r2SCAN+rVV10 run on low-cristobalite SiO₂(101) carrying 4.9 single silanol (≡Si–OH) sites per nm², etch step (*O)SiCl3 + HCl(g) + H2O(g) → *OH + H2O(g) + SiCl4(g) (HCl breaking the last Si-O back bond, with H2O as the proton's relay; once the site has reacted with 2 HCl), computational cell spanning 1.63 nm² in the surface plane (remark: not checked against measurements; a proton is already shared or passed in the adsorbed state; other bonds change too) finished: coadsorption energy E_coads of both reactant molecules (negative = bound) = -1.42 eV